First-principles data

| crystal | symmetry | functional | result |
|---|---|---|---|
| SrScAgSe3 | Cmcm, No. 63 | PBEsol | E_onset (α = 10 μm⁻¹) 1.953 eV; R at 589 nm 37.23 %; optical constant n at 589 nm 3.916; extinction coefficient at 589 nm 0.887; optical constant n at 193 nm 1.977; extinction coefficient at 193 nm 1.905 |
| Sr2TeSeV4O16 | C2/m | PBEsol | E_onset (α = 10 μm⁻¹) 2.222 eV; R at 589 nm 24.34 %; optical constant n at 589 nm 2.931; optical constant n at 193 nm 2.096 |